DFT results

Formula	Case	Theory	Remark	Result
bare (0001) surface of α-Al2O3	C atom (bonded to 2 H, C and Zn, and to Al of the surface; C-C 1.54 Å, C-Zn 2.02 Å, C-surface Al 2.31 Å) of intact adsorbed ZnEt2, adsorbed at a surface density of 0.73 × 10¹⁴ per cm²	PBEsol ΔSCF on r²SCAN+rVV10 geometries	not checked against measurements; at best metastable, as a reacted form is lower	core-level C 1s binding-energy shift (relative to C bonded to 2 H, C and Zn in gaseous ZnEt2) 0.56 eV
reaction MoCl4* + Si* → MoCl3* + SiCl* on Si-terminated Mo3Si(110)	-	r²SCAN+rVV10//rev-vdW-DF2	this method puts whole depositions too far uphill	reaction energy relative to isolated adsorbed species, without coadsorbate interactions -0.39 eV